DFT results

When triclinic Al1 Se3 Te1 Tl1 Zn1 in P1 (-0.5% (001) biaxial strain) is calculated with r²SCAN (remark: without LO-TO splitting), the top zone-centre optical mode is 352 cm^-1. We ran GGA-PBEsol on rhombohedral Mo2 Ti3 in R-3m (remark: without LO-TO splitting) and found that its top zone-centre optical mode is 251 cm^-1. We ran r²SCAN on InGaAl2N4 in P-42m (+2.4% biaxial strain in the (110) plane) (remark: without LO-TO splitting) and found that its top zone-centre optical mode is 666 cm^-1. When PdTe5 in P2/m is calculated with HISS (remark: without LO-TO splitting), the top zone-centre optical mode is 194 cm^-1. When chalcopyrite MgSiAs2 in I-42d (+1.5% (001) biaxial strain) is calculated with r²SCAN (remark: without LO-TO splitting), the top zone-centre optical mode is 391 cm^-1. When Ba2AgSbO6 in I4/m is calculated with GGA-PBEsol (remark: without LO-TO splitting), the top zone-centre optical mode is 655 cm^-1. When Hf5ZrGa2N2 in Amm2 (on the lattice of ZrV5Ga2N2) is calculated with PET-MAD-S 1.6 (machine-learned potential) (remark: without LO-TO splitting), the top zone-centre optical mode is 785 cm^-1. We ran rVV10 on monoclinic Pt1 S2 Se1 Sn1 in C2/m (-2.25% (010) biaxial strain) (remark: without LO-TO splitting) and found that its top zone-centre optical mode is 354 cm^-1. We ran GGA-PBEsol on orthorhombic Al1 Nb1 O4 in Pnc2 (remark: without LO-TO splitting) and found that its top zone-centre optical mode is 865 cm^-1. We ran GGA-PBEsol on rhombohedral C1 Cd1 N2 in R-3m (-1% (0001) biaxial strain) (remark: without LO-TO splitting) and found that its top zone-centre optical mode is 2027 cm^-1. When CuIn5 in P4/mmm (on the lattice of AuIn5) is calculated with HSE (remark: without LO-TO splitting), the top zone-centre optical mode is 108 cm^-1. We ran HSE on ZnCd4S2Se3 in R3m (-2% biaxial strain in the (0001) plane) (remark: without LO-TO splitting) and found that its top zone-centre optical mode is 303 cm^-1. When tetragonal Al6 As5 P1 in P-4m2 is calculated with GGA-PBEsol (remark: without LO-TO splitting), the top zone-centre optical mode is 429 cm^-1. We ran r²SCAN on W2CuPt in P4/mmm (remark: without LO-TO splitting) and found that its top zone-centre optical mode is 203 cm^-1. When tetragonal As2 In7 P2 Sb3 in I-4m2 is calculated with PET-MAD-S 1.6 (machine-learned potential) (remark: without LO-TO splitting), the top zone-centre optical mode is 295 cm^-1. When orthorhombic B4 V1 W2 in Immm is calculated with PET-OMAD-S (machine-learned potential) (remark: without LO-TO splitting), the top zone-centre optical mode is 911 cm^-1.